* orthorhombic BaCaSnP$_2$ in Cmc2$_1$: DFT (r2SCAN) E$_{form}$ -0.99 eV atom⁻¹
* tetragonal Mn$_2$CrGeN in I4/mcm, (100) surface plane, 7.8 Å film: MACE-MPA-0 (machine-learned potential) (remark: doubtful) E$_{surf}$ 1.52 J/m²
* Mn2TiS4 in C2/m, (110) surface, 9.4 Å film: DFT-PBEsol net magnetic moment μ 0.94 μB per atom
* tetragonal WPd$_{12}$Sn$_3$ in P4/mmm, neutral $\mathrm{W_{Pd}}$ (site 1 of 5), 32-atom cell, from the pure elements: hybrid DFT (HSE06) (remark: doubtful: it includes the strain energy of another functional's geometry) E$_f$ 0.84 eV